Calculated properties

Crystal, Space group, System, Method, Remark, Result
a-In-Ga-O (cation ratio In:Ga = 3:1), -, "In atom (bonded to 5 O; 3.11 Å from the defect) at interstitial H (charge -1; as H on metal; nearest metals Ga at 1.6 Å, In at 2.4 Å, In at 3.1 Å, In at 3.3 Å and Ga at 3.6 Å)", r²SCAN, "such values missed their lab check, which had only other elements; a learned potential made the glass; usually not the lowest form at this charge; includes a lasting rearrangement of the glass; the sign means little, as η is near 1", C_Q(¹¹⁵In) -206 MHz; asymmetry ηQ of the quadrupole coupling tensor 0.90
ferroelectric orthorhombic hafnium(IV) oxide, -, "pair made of a substitutional La impurity at the Hf site and a substitutional La impurity at the Hf site, global-minimum configuration found for each charge state", HSE06, the pair may not be bound; not checked against measurements, "shift of the defect formation energy on -1.5% hydrostatic volume change, q = -2, Fermi level pinned at the valence band maximum 630 meV; shift of the defect formation energy on +1.5% hydrostatic volume change, q = -2, Fermi level pinned at the valence band maximum -600 meV; strain-induced shift in formation energy under -2% in-plane biaxial strain on (001), q = -2, EF = E_VBM 1001 meV; strain-induced shift in formation energy under +2% in-plane biaxial strain on (001), q = -2, EF = E_VBM -1009 meV; change in defect formation energy at -1% strain under uniaxial stress along [100], charge state -2, Fermi level at the VBM 124 meV; change in defect formation energy at +1% strain under uniaxial stress along [100], charge state -2, Fermi level at the VBM -119 meV"
Zr, P63/mmc, "C trapped at a vacancy, vacancies in equilibrium, under 1 bar each of CH4 and H2, if no compound forms", r²SCAN, not checked against measurements; a site further from the vacancy may bind it more, log10 of the carbon solubility (atoms per host atom) at 100 °C -11.7; log10 of the carbon solubility (atoms per host atom) at 400 °C -3.8
"interstitial C near SiO2 on the (0001)/(000-1) faces of 4H-SiC, model 3", -, "4.8 Å inside the a-SiO2 layer from interface 1, the (0001) Si face of 4H-SiC, (1 O, 1 Si) bonding in the +2 charge state, (1 O, 2 Si) in the -2 charge state", HISS, one site in one model; one charge is only metastable; includes a wider rearrangement of the stack; the defect moves or rebonds away from this site; its depth differs with its charge; the same calculation in HSE06 missed its lab check, "ε(0/-1) − E_VBM, 4H-SiC 3.74 eV"
tetragonal polymorph of Hf0.5Zr0.5O2 (P42/nmc) with 6.25% of its cation sites taken by Ge and 6.25% by Ce, -, "zero external stress, random alloy modelled by one Hf14Zr14Ge2Ce2O64 SQS", LDA, not checked against measurements, shortest cell edge in the pseudocubic setting 5.040 Å; second-longest pseudocubic lattice parameter 5.065 Å; longest edge of the pseudocubic cell 5.072 Å
HCOOH* + O* → HCOO* + OH* on Ru(0001) predosed to 5.9 O per nm², -, slab area 1.02 × 10⁻¹⁴ cm² per cell, optB88-vdW//rev-vdW-DF2, the same calculation in rev-vdW-DF2 missed its lab check on clean surfaces' barriers, "transition-state energy relative to the separately adsorbed reactants 0.30 eV; Ea of the reverse step, with the products adsorbed apart as the reference 0.63 eV; transition-state energy relative to that on the clean surface, both referenced to the gas phase 0.37 eV"
the reaction HCOOH* → COOH* + H* on Mo(110) precovered with 2.7 CH2CHCH2 per nm², -, 1.12 nm² cell, harmonic transition-state theory on rev-vdW-DF2, "this method missed its lab check on clean surfaces' barriers; the barrier may be far too high, as the path may not begin at the reactant's lowest pose", "200 °C forward rate constant, log10(k/s⁻¹) 10.6; 300 °C forward rate constant, log10(k/s⁻¹) 11.1; 400 °C forward rate constant, log10(k/s⁻¹) 11.5"
hydroxylated alpha-phase Al2O3(0001) carrying 5.1 on-top OH and 5.1 bridging OH per nm², -, "etch step *Al + *OH + HCl(g) → *Al-Cl + H2O(g) (HCl turning OH into H2O), simulation box with 1.37 nm² in-plane area", transition-state theory on r2SCAN+rVV10, not checked against measurements; a barrierless path may exist; a higher saddle may lie on the way; the products lie above the transition state; the saddle covers only a later part of the step, log10(k/s⁻¹) for barrier crossing from the start of the reaction path at 25 °C 10.9; log10(k/s⁻¹) for barrier crossing from the start of the reaction path at 250 °C 11.6; log10(k/s⁻¹) for barrier crossing from the start of the reaction path at 600 °C 11.9